formula, space group, system, theory, calculated band gap E_g [eV], observed
ZrSSe, "P3m1, trigonal", -, revPBE, 0.5, "ZrSSe (P-3m1): band gap 1.46 eV (single crystal, n-type, approximate)"
ScYSi2O7, "C2/c, monoclinic", "C2-type order, 33% pairs of dissimilar atoms", r²SCAN, 4.9, -